Ta4N3 (I4/mmm), interstitial Sb, vacancy-ordered rock-salt structure by DFT-r2SCAN -> Bader charge on Sb -0.79 e, magnetic moment on the Sb atom 0 μB, V_rel 22.6 Å³, minimum Sb-Ta distance 2.51 Å, minimum Sb-N distance 3.06 Å